DFT results

Task: estimate the r2SCAN meta-GGA result for YNbCo2Ge4 [Immm].
Answer: root-mean-square band velocity at EF 3.13 10⁵ m/s and maximum-to-minimum plasma frequency ratio 1.37

Q: What does r2SCAN meta-GGA give for Nb2CS MAX phase [P6_3/mmc]?
A: The ΔEf is -0.94 eV atom⁻¹.

Q: What does r2SCAN meta-GGA give for ZnNa2GeS4 [C2/c]?
A: The magnetic moment is 0.00 μB/atom.

Q: What does DFT (PBEsol) give for L10 NiFe [P4/mmm]?
A: The mean spin polarisation of the phonon-limited current is 75 %, the max. current spin polarization P_max over all directions (e–ph scattering only) is 77 %, the absolute value of the average spin polarisation of the phonon-limited current is 75 % and the smallest principal value of the phonon-limited resistivity tensor at 300 K is 2.64 μΩ·cm.

Task: estimate the r2SCAN meta-GGA result for AlCu3 [P6_3/mmc].
Answer: magnetic moment 0.00 μB/atom

Q: What does DFT (PBEsol) give for IrNaH3 [Pm-3m]?
A: The density is 8.25 g/cc and the N(EF) is 0.14 per eV per atom.

Task: estimate the r2SCAN+rVV10 result for Hg2RbAsBr2 [Amm2].
Answer: density 5.91 g/cc and cohesive energy Ec 2.15 eV atom⁻¹

Task: estimate the r2SCAN, averaged at 300 K result for Mn2CaAs2 [P-3m1].
Answer: average hole effective mass 0.46 m_0